rev-vdW-DF2 run on parallel two-layer InSe with the top layer sliding from BccB to CaaC over an AbbA bottom layer, under -4% biaxial strain, stacking listed bottom to top, anions in uppercase (remark: not checked against measurements; sensitive to the choice of valence shells) finished: formation energy of a shear domain wall within the FK model = 0.601 eV/nm, tensile domain-wall energy per unit length in the FK model = 1.045 eV/nm, tensile domain wall width (Frenkel-Kontorova model) = 6.64 nm
rev-vdW-DF2 run on surface reaction cyclo[C(CHCH3)CHCHCHCH](ads) → cyclo[C(CHCH2)CHCHCHCH](ads) + H(ads) on IrSi(011) (Si termination, b < a < c setting) (remark: not checked against measurements) finished: reaction energy with each species adsorbed separately = 0.31 eV
DFT (r2SCAN) run on a-InZnO (In:Zn = 2:1), Zn atom (bonded to 4 O; 2.45 Å from the defect) at interstitial H (charge +1; as a hydroxyl; nearest metals Zn at 2.4 Å, Zn at 2.5 Å, In at 2.6 Å, In at 2.7 Å and In at 2.9 Å) (remark: such values missed their lab check; a learned potential made the glass) finished: ⁶⁷Zn NQCC (C_Q) = 18.0 MHz, quadrupole asymmetry parameter η = 0.44
LAK on r2SCAN geometries run on a-InGaO (In:Ga = 3:1), O atom (bonded to 3 In and 1 Ga; 2.90 Å from the defect) at an O vacancy holding one H (charge +1; as H on metal; the missing O was bonded to 3 In and 1 Ga; nearest metals In at 2.1 Å, In at 2.4 Å, In at 2.5 Å, Ga at 3.2 Å and Ga at 3.4 Å) (remark: such values missed their lab check; a learned potential made the glass; includes a lasting rearrangement of the glass) finished: NQCC C_Q for ¹⁷O = -2.95 MHz
DFT (r2SCAN) run on amorphous InGaZnO4 of low density (5.53 g/cm³), Zn atom (with a share of the trapped electrons; neighbours O at 1.94, 1.98 and 2.13 Å; nearest metal In at 2.52 Å; 2.7 Å from the defect) at an O vacancy holding one H (charge -1; as H on metal; the missing O was bonded to 1 In, 2 Ga and 1 Zn; nearest metals Ga at 1.8 Å, In at 2.5 Å, Ga at 2.5 Å, Zn at 2.7 Å and Zn at 2.9 Å) (remark: a learned potential made the glass; it may ionize in a larger cell; metals trap two of the electrons, and in HSE06 such forms are almost never as stable as charge +1; includes a lasting rearrangement of the glass) finished: Δn_s in the atomic sphere relative to the same atom without the defect = 0.06
PBEsol ΔSCF on r2SCAN geometries run on zinc-blende SiGe in F-43m, Hg on Si's site, an ordered alloy, charge -2, atom: Ge with 3 Si at 2.37 Å and 1 Hg at 2.51 Å, 2.5 Å from the defect (remark: such values missed their lab check; one k-point can split like atoms by about 0.3 eV) finished: Ge 2p core-level binding energy shift from the defect-free crystal = -1.03 eV
r2SCAN+rVV10 run on MeCHO adsorbed on Ru(0001), with a full layer of H in fcc hollows, molecularly adsorbed at 0.99 per nm² (remark: not checked against measurements; at best metastable, as a reacted form is lower in r2SCAN+rVV10) finished: adsorption energy (negative if bound) = -0.31 eV
r2SCAN-D4//ωB97X-D3(BJ) run on dissociative electron ionisation of an isolated GeF3Cl molecule into GeF2Cl⁺, atomic fluorine and 2 outgoing electrons (remark: not checked against measurements) finished: reaction threshold energy from thermochemistry at 0 K = 14.63 eV
scalar-relativistic r2SCAN run on an isolated pair of neutral B and Zn atoms, lowest electronic state found, the interaction energy over the bare nuclei's repulsion (remark: not checked against measurements) finished: screening function of the repulsive pair potential at 0.35 Å = 0.138, screening function of the repulsive pair potential at 0.4 Å = 0.114, screening function of the repulsive pair potential at 0.45 Å = 0.0940, screening function of the repulsive pair potential at 0.5 Å = 0.0768, screening function of the repulsive pair potential at 0.6 Å = 0.0500, screening function of the repulsive pair potential at 0.7 Å = 0.0331
r2SCAN+rVV10 run on amorphous TiO2, reaction Ti-O + H2 → Ti-H + H-O of one molecule with one Ti-O bond, at one 2.22 Å bond picked as typical, with the attacked Ti bonded to 6 O, and the leaving O to 4 Ti at angles of 101°, 109° and 141° to the bond, at the transition state (remark: a learned potential made the glass; other bonds change too; reducing the cations instead may be far more favourable) finished: Bader atomic charge Q of the attacked titanium centre = 2.22 e, Bader charge of the leaving oxygen = -1.19 e, net Bader charge on the reacting molecule's attacking H = -0.41 e, net Bader charge on the transferring H = 0.41 e
DD-RSH-CAM run on hafnon (hafnium silicate), In_{Si} (remark: the carriers may be the host's own; a charge may not be stable; this method missed its lab check) finished: (2+/3+) thermodynamic transition level above the valence band edge = 0.99 eV, (2+/3+) thermodynamic transition level below the conduction band edge = 7.87 eV
r2SCAN+rVV10 run on AlMe2Cl adsorbed on bare β-Si3N4(0001), molecularly adsorbed at 0.67 per nm² (remark: not checked against measurements; the surface is metastable, as it has a lower form; at best metastable, as a reacted form is lower in r2SCAN+rVV10) finished: ΔE_ads relative to ½ [Al(CH3)2Cl]2(g) = -3.46 eV